When SnS (Pnma) is measured, the formation enthalpy is -100 kJ/mol (298 K). We ran r2SCAN+rVV10 on SnS (space group R-3m) and found that its E_f is -0.42 eV/atom.

When CsYTe2 (space group R-3m) is calculated with r2SCAN, the E_f is -1.67 eV/atom.

When AgAl3As2Te2 (space group P-4m2) is calculated with r2SCAN, the E_f is -0.50 eV/atom.

We ran r2SCAN on SrCoAsF (space group P4/nmm) and found that its E_f is -1.99 eV/atom.

When FeCl2F (space group Fddd) is calculated with r2SCAN+U, the E_f is -1.53 eV/atom.

When NaLuRh4B4 (space group F222) is calculated with r2SCAN, the E_f is -0.56 eV/atom.

We ran PBE on RbZnAs (space group P63/mmc) and found that its E_f is -0.45 eV/atom.

We ran r2SCANh on ordered LiBr0.75Cl0.25 (space group I-42m) and found that its E_f is -1.85 eV/atom.